Ca4GeSi3 [Pmm2], (001) surface by r2SCAN -> surface formation energy 0.54 J/m^2
hexagonal Cu2 Ga1 [P-62m, No. 189], (10-11) surface plane, alternate slab termination by r2SCAN -> surface formation energy 1.07 J/m^2